Computed values

At the DFT (r2SCAN) level, Cu2Re3Se6 (C2/c, #15) shows a V/N of 23 Å^3/atom.